Computed values

Calculations on HCOO on F-precovered Ir(111) (13.6 F/nm²) (1.03 nm² cell) with rev-vdW-DF2 yield a shortest bond from adsorbate O to surface Ir of 2.03 Å, a O-C bond length within the adsorbate of 1.27 Å and a C-H bond length within the adsorbate of 1.10 Å.